HSEsol run on InScEr2O (P4/mmm, no. 123) finished: calculated band gap = 0.00 eV
HSE06 run on InRhCuHf (F-43m, no. 216) finished: calculated band gap = 0.00 eV
HSE03 run on Ga4NAs3 (Amm2), on the lattice of Al4NAs3 finished: calculated band gap = 0.00 eV
HSE06 run on KSeO2F (P21/m), -0.8% uniaxial strain along [100] finished: calculated band gap = 5.18 eV
HSE06 run on SrBaCsO6I (R3, no. 146) finished: calculated band gap = 4.16 eV
HSE06 run on InCd2AgS4 (I-42m, no. 121), -4.5% biaxial strain in the (001) plane, other dimensions held finished: calculated band gap = 1.95 eV
HISS run on GeSi5C6 (P31m, no. 157) finished: calculated band gap = 3.70 eV
GAM run on CdB2PbO6 (R-3) finished: calculated band gap = 1.53 eV
HSE06 run on In6Ir (P4/mmm, no. 123), -3% biaxial strain in the (001) plane finished: calculated band gap = 0.00 eV
HISS run on In2STe2 (I41md, no. 109) finished: calculated band gap = 2.16 eV
LDA run on AlBiO3 (R3c, no. 161), on the lattice of InAlO3 finished: calculated band gap = 2.75 eV
B3LYP run on YSeF (P4/nmm, no. 129) finished: calculated band gap = 2.58 eV